Computed values

Formula, Theory, Remark, Ideal work of separation [J/m²]
Fd-3m HfW2(111) on R-3 MgPSe3(0001), r2SCAN+rVV10, this method failed a lab check: work of separation, 3.01